Computed values

[a collision-limit estimate on ωB97M(2)//PBE0-D3(BJ)] gas-phase reaction SeHF → SeH + F (remark: not checked against measurements): log₁₀ of the upper-bound high-pressure-limit rate coefficient in s⁻¹ at 200 °C = -19.7, log₁₀ of the upper-bound high-pressure-limit rate coefficient in s⁻¹ at 300 °C = -13.5, log₁₀ of the upper-bound high-pressure-limit rate coefficient in s⁻¹ at 400 °C = -9.2
[a collision-limit estimate on CCSD(T)//PBE0-D3(BJ)] gas-phase reaction SnMe3(NMe2) → SnMe2(NMe2) + Me (remark: not checked against measurements): log₁₀ of the upper-bound high-pressure-limit rate coefficient in s⁻¹ at 200 °C = -12.5, log₁₀ of the upper-bound high-pressure-limit rate coefficient in s⁻¹ at 300 °C = -7.1, log₁₀ of the upper-bound high-pressure-limit rate coefficient in s⁻¹ at 400 °C = -3.3
[a collision-limit estimate on r2SCAN-D4//PBE0-D3(BJ)] gas-phase reaction GaH3(PMe3) → GaH3 + PMe3 (remark: not checked against measurements): log₁₀ of the upper-bound high-pressure-limit rate coefficient in s⁻¹ at 200 °C = 4.8, log₁₀ of the upper-bound high-pressure-limit rate coefficient in s⁻¹ at 300 °C = 6.9, log₁₀ of the upper-bound high-pressure-limit rate coefficient in s⁻¹ at 400 °C = 8.4
[a collision-limit estimate on CCSD(T)//PBE0-D3(BJ)] the gas-phase reaction ScCl3 → ScCl2 + Cl (remark: not checked against measurements): log₁₀ of the upper-bound high-pressure-limit rate coefficient in s⁻¹ at 200 °C = -38.1, log₁₀ of the upper-bound high-pressure-limit rate coefficient in s⁻¹ at 300 °C = -28.5, log₁₀ of the upper-bound high-pressure-limit rate coefficient in s⁻¹ at 400 °C = -21.7
[a collision-limit estimate on CCSD(T)//PBE0-D3(BJ)] gas-phase reaction ReBr3 → ReBr2 + Br (remark: not checked against measurements): log₁₀ of the upper-bound high-pressure-limit rate coefficient in s⁻¹ at 200 °C = -12.3, log₁₀ of the upper-bound high-pressure-limit rate coefficient in s⁻¹ at 300 °C = -7.5, log₁₀ of the upper-bound high-pressure-limit rate coefficient in s⁻¹ at 400 °C = -4.1
[a collision-limit estimate on ωB97M(2)//PBE0-D3(BJ)] gas-phase reaction [BH2(NMe2)]2 → 2 BH2(NMe2) (remark: not checked against measurements): log₁₀ of the upper-bound high-pressure-limit rate coefficient in s⁻¹ at 200 °C = 10.9, log₁₀ of the upper-bound high-pressure-limit rate coefficient in s⁻¹ at 300 °C = 12.4
[a collision-limit estimate on r2SCAN-D4//PBE0-D3(BJ)] gas-phase reaction Ti(MeCp)H3 → Ti(MeCp)H2 + H (remark: not checked against measurements): log₁₀ of the upper-bound high-pressure-limit rate coefficient in s⁻¹ at 200 °C = -10.0, log₁₀ of the upper-bound high-pressure-limit rate coefficient in s⁻¹ at 300 °C = -5.2, log₁₀ of the upper-bound high-pressure-limit rate coefficient in s⁻¹ at 400 °C = -1.8
[a collision-limit estimate on ωB97M-V//PBE0-D3(BJ)] the gas-phase reaction TaCl5(py) → TaCl5 + pyridine, py: pyridine (remark: not checked against measurements): log₁₀ of the upper-bound high-pressure-limit rate coefficient in s⁻¹ at 200 °C = 5.3, log₁₀ of the upper-bound high-pressure-limit rate coefficient in s⁻¹ at 300 °C = 7.7, log₁₀ of the upper-bound high-pressure-limit rate coefficient in s⁻¹ at 400 °C = 9.3